First-principles data

r²SCAN+D3(BJ) run on Ba4O3 (P-43m), +1.2% biaxial strain in the (111) plane finished: strain energy = 1.432 meV/atom, average in-plane normal stress (+ tensile, − compressive) = 0.602 GPa
HSE06 run on AuInSn2 (P4/mmm) (remark: doubtful: it includes the strain energy of another functional's geometry) finished: formation energy = 0.02 eV/atom
PBEsol run on Rb3CdH5 (I4/mcm), on the lattice of Cs3CdH5 finished: lowest q = 0 optical phonon frequency ν_opt (minus sign if imaginary) = 17.54 1/cm, mean electronic dielectric constant ε_∞ = 3.071, n_∞ (orientational average) = 1.753, birefringence Δn (n_e − n_o) = 0.030
PBEsol run on VW3N4 (Amm2) (remark: without LO-TO splitting) finished: highest-frequency Γ mode without LO–TO splitting = 635 1/cm
PET-MAD-S 1.6+D3(BJ) (machine-learned potential) run on Mg3CdO4 (Pmmm), +1.5% uniaxial strain along [100] finished: average volume per atom = 10.3 Å3/atom
optB88-vdW run on GaAl5N6 (P3m1) finished: theoretical E_g (direct) = 3.514 eV
PBEsol run on MgZr2Rh (P4mm), at 6 GPa (remark: without LO-TO splitting) finished: highest-frequency Γ mode without LO–TO splitting = 311 1/cm
HSE06 run on YV2Ga2 (I4/mmm), at 20 GPa finished: theoretical band gap = 0.00 eV